First-principles data

HSE06 on r2SCAN geometries run on amorphous InGaO_x (In/Ga = 1/2), O atom (bonded to 1 In and 2 Ga; to 2 Ga without the defect; 2.44 Å from the defect) at interstitial H (charge -1; as H on metal; nearest metals Ga at 1.8 Å, In at 1.9 Å, In at 2.7 Å, Ga at 2.9 Å and Ga at 3.4 Å) (remark: such values missed their lab check; a learned potential made the glass; usually not the lowest form at this charge; the sign means little, as η is near 1) finished: quadrupole coupling C_Q of ¹⁷O = 4.86 MHz
r2SCAN+rVV10 run on one lithium atom on a free-standing graphene sheet with a double-vacancy defect (remark: not checked against measurements) finished: barrier to pass through the sheet from where it lands = 1.38 eV